With r2SCAN, we obtain for Fe4Ge (space group P-1) a calculated band gap of 0.00 eV.

Calculations on orthorhombic Hf<sub>2</sub>Ga<sub>3</sub>Al intermetallic (space group Cmmm) with r2SCAN yield a calculated band gap of 0.00 eV.